| Formula | Space group | Method | Remark | Result |
|---|---|---|---|---|
| Hg2AgAlS4 | I-42m, No. 121 | PET-OMAD-S (machine-learned potential) | - | single-crystal elastic constant C44 23.15 GPa; Hill-averaged Poisson ratio 0.374; vL (polycrystal) 3.809 km s⁻¹; speed of sound (shear waves, polycrystal) 1.707 km s⁻¹; elastic-constant Debye temperature TD 201.9 K |
| Ca2Ni3As | R-3m, No. 166 | SevenNet-l3i5 (machine-learned potential) | - | single-crystal elastic constant C44 35.04 GPa; Hill-averaged Poisson ratio 0.317; vL (polycrystal) 5.259 km s⁻¹; speed of sound (shear waves, polycrystal) 2.724 km s⁻¹; elastic-constant Debye temperature TD 360.3 K |
| Sn3Ge7 | R3m, No. 160 | PET-OMAD-S (machine-learned potential) | - | single-crystal elastic constant C44 17.84 GPa; Hill-averaged Poisson ratio 0.312; HV (empirical estimate) 3.363 GPa; vL (polycrystal) 3.858 km s⁻¹; speed of sound (shear waves, polycrystal) 2.017 km s⁻¹; elastic-constant Debye temperature TD 226.1 K |
| Ca4Po3S | Pm-3m | GGA-PBEsol | - | single-crystal elastic constant C44 18.24 GPa; Hill-averaged Poisson ratio 0.242; vL (polycrystal) 3.637 km s⁻¹; speed of sound (shear waves, polycrystal) 2.123 km s⁻¹; elastic-constant Debye temperature TD 223.0 K |
| TiWAu | P-3m1 | PET-OMAD-S (machine-learned potential) | - | single-crystal elastic constant C44 51.57 GPa; Hill-averaged Poisson ratio 0.386; vL (polycrystal) 4.128 km s⁻¹; speed of sound (shear waves, polycrystal) 1.777 km s⁻¹; elastic-constant Debye temperature TD 237.6 K |
| PdNiSi4 | R-3m, No. 166 | PET-OMat-S (machine-learned potential) | doubtful: it relaxed to a cell whose proportions differ from the given one's by over 8% | single-crystal elastic constant C44 27.84 GPa; Hill-averaged Poisson ratio 0.388; vL (polycrystal) 5.815 km s⁻¹; speed of sound (shear waves, polycrystal) 2.490 km s⁻¹; elastic-constant Debye temperature TD 340.9 K |
| NbMo3 | Fm-3m, No. 225 | GGA-PBEsol | - | single-crystal elastic constant C44 89.28 GPa; Drude plasma energy ħω_p averaged over directions 7.734 eV; product of resistivity and electron mean free path, averaged over directions 6.922 10⁻¹⁶ Ω m²; Hill-averaged Poisson ratio 0.310; vL (polycrystal) 6.354 km s⁻¹; speed of sound (shear waves, polycrystal) 3.334 km s⁻¹ |
| V4C | I41/amd | PET-OMat-S (machine-learned potential) | - | single-crystal elastic constant C44 81.57 GPa; Hill-averaged Poisson ratio 0.336; vL (polycrystal) 7.351 km s⁻¹; speed of sound (shear waves, polycrystal) 3.652 km s⁻¹; elastic-constant Debye temperature TD 534.1 K |
| NaBaBi | P4/nmm, No. 129 | PET-OMat-S (machine-learned potential) | - | single-crystal elastic constant C44 14.09 GPa; Hill-averaged Poisson ratio 0.237; vL (polycrystal) 2.786 km s⁻¹; speed of sound (shear waves, polycrystal) 1.635 km s⁻¹; elastic-constant Debye temperature TD 160.2 K |
| YTiNbIr2 | I-4m2, No. 119 | PET-OMat-S (machine-learned potential) | - | single-crystal elastic constant C44 36.98 GPa; Hill-averaged Poisson ratio 0.373; vL (polycrystal) 4.535 km s⁻¹; speed of sound (shear waves, polycrystal) 2.041 km s⁻¹; elastic-constant Debye temperature TD 252.1 K |
| V4GaSn | P4/mmm, No. 123 | SevenNet-l3i5 (machine-learned potential) | - | single-crystal elastic constant C44 58.33 GPa; Hill-averaged Poisson ratio 0.363; vL (polycrystal) 5.700 km s⁻¹; speed of sound (shear waves, polycrystal) 2.645 km s⁻¹; elastic-constant Debye temperature TD 358.9 K |
| Mg2HgZn2S5 | R3m | PET-OMat-S (machine-learned potential) | - | single-crystal elastic constant C44 18.61 GPa; Hill-averaged Poisson ratio 0.333; vL (polycrystal) 4.685 km s⁻¹; speed of sound (shear waves, polycrystal) 2.344 km s⁻¹; elastic-constant Debye temperature TD 276.8 K |
| Pb3Sn2S4Se | R3m | GGA-PBEsol | - | single-crystal elastic constant C44 51.34 GPa; Hill-averaged Poisson ratio 0.266; vL (polycrystal) 3.833 km s⁻¹; speed of sound (shear waves, polycrystal) 2.164 km s⁻¹; elastic-constant Debye temperature TD 244.0 K |
| MgCu2PbTe4 | I-42m, No. 121 | PET-OMat-S (machine-learned potential) | - | single-crystal elastic constant C44 15.31 GPa; Hill-averaged Poisson ratio 0.358; vL (polycrystal) 3.168 km s⁻¹; speed of sound (shear waves, polycrystal) 1.489 km s⁻¹; elastic-constant Debye temperature TD 158.0 K |
| Pt2PdAu3 | P-3m1, No. 164 | EAM (force field) | - | single-crystal elastic constant C44 28.34 GPa; max. Γ phonon freq. (computed cell) 163.5 cm-1; excess enthalpy over a mechanical mixture of P-3m1 PtPd2 and P-3m1 PtAu2 -9.199 meV per atom; Hill-averaged Poisson ratio 0.410; vL (polycrystal) 3.542 km s⁻¹; speed of sound (shear waves, polycrystal) 1.384 km s⁻¹ |
| SrAuSn2Si | I4mm, No. 107 | PET-OMat-S (machine-learned potential) | - | single-crystal elastic constant C44 22.97 GPa; Hill-averaged Poisson ratio 0.376; vL (polycrystal) 3.287 km s⁻¹; speed of sound (shear waves, polycrystal) 1.465 km s⁻¹; elastic-constant Debye temperature TD 167.4 K |